DFT results

ωB97X-D3(BJ) gives an intermediate of the gas-phase ligand exchange Rh(EtCp)(CO)2 + Al(CH3)3 → Rh(CH3)(CO)2 + Al(EtCp)(CH3)2 (spin multiplicity 1, containing both the breaking and the forming bonds) a Rh–C distance (bond broken in the reaction) of 2.38 Å, a Rh-C Mayer bond order (bond broken by the reaction) of 0.69, an Al–C distance (bond broken in the reaction) of 2.23 Å, an Al-C Mayer bond order (bond broken by the reaction) of 0.41, a distance between the Rh and C atoms that become bonded in the reaction of 2.16 Å and a Mayer bond index of the Rh-C bond that the reaction creates of 0.66.